HSE06+BSE run on monoclinic F8 Hf1 Sn2 in C2/m, #12 finished: lowest direct exciton binding energy = 1.201 eV, 589 nm refractive index with excitonic contributions included = 1.861